DFT results

We ran HSE06 on YZr2N3 [I4/mmm] and found that its lowest optical phonon at the zone centre (negative if imaginary) is 179.8 cm⁻¹.